DFT results

* Cd3ZnHgSe3Te2 in Cm, #8: r2SCAN+D4 calculated band gap 0.4 eV